DFT results

When Mg3Ba3SbAs2H3 (R3) is calculated with r2SCAN+D3(BJ) (remark: doubtful: it includes the strain energy of another functional's geometry), the formation energy referenced to the P3m1 phases of BaMgAsH and BaMgSbH is 3.666 meV per atom.